First-principles data

## SrCoGe3 (I4mm)
DFT (r2SCAN) results
calculated density: 6.45 g/cc
signed distance to the hull of all other phases (positive above): 37 meV atom⁻¹
atomisation energy per atom: 3.97 eV per atom
DOS at E<sub>F</sub>: 0.38 per eV per atom

## Zr<sub>2</sub>(PO<sub>4</sub>)<sub>2</sub>(SeO<sub>4</sub>) (Pc)
r²SCAN+rVV10 results
calculated density: 3.45 g/cc
signed distance to the hull of all other phases (positive above): -1 meV atom⁻¹
atomisation energy per atom: 5.82 eV per atom

## SrSiO3 (Pm-3m)
DFT (r2SCAN) results
calculated density: 5.55 g/cc
signed distance to the hull of all other phases (positive above): 278 meV atom⁻¹
atomisation energy per atom: 5.99 eV per atom
measured: SrSiO3 (hexagonal SrSiO3): density = 3.65 g/cm³ (single crystal)

## KTiNbO5 (Pnma)
r²SCAN+rVV10 results
calculated density: 3.90 g/cc
signed distance to the hull of all other phases (positive above): 20 meV atom⁻¹
atomisation energy per atom: 6.37 eV per atom

## Zr2PSe2 (R-3m)
r²SCAN+rVV10 results
calculated density: 5.50 g/cc
signed distance to the hull of all other phases (positive above): 5 meV atom⁻¹
atomisation energy per atom: 5.75 eV per atom
DOS at E<sub>F</sub>: 0.30 per eV per atom

## Pt<sub>7</sub>CdSb<sub>2</sub> (I4/mmm)
DFT (r2SCAN) results
calculated density: 15.86 g/cc
signed distance to the hull of all other phases (positive above): 13 meV atom⁻¹
atomisation energy per atom: 4.90 eV per atom
DOS at E<sub>F</sub>: 0.42 per eV per atom

## β′-AgZn (Pm-3m)
DFT (r2SCAN) results
calculated density: 9.29 g/cc
signed distance to the hull of all other phases (positive above): 17 meV atom⁻¹
atomisation energy per atom: 2.20 eV per atom
DOS at E<sub>F</sub>: 0.23 per eV per atom

## CaPd<sub>2</sub>Ga (Pnma)
DFT (r2SCAN) results
calculated density: 7.24 g/cc
signed distance to the hull of all other phases (positive above): 35 meV atom⁻¹
atomisation energy per atom: 4.06 eV per atom
DOS at E<sub>F</sub>: 0.44 per eV per atom